Within ωB97X-D3(BJ), the post-reaction complex of the gas-phase protolysis TaHF4 + H2 → TaH2F3 + HF (singlet) is found to have a H–F distance (bond formed in the reaction) of 0.94 Å and a Mayer bond order of the new H–F bond made by the reaction of 0.92.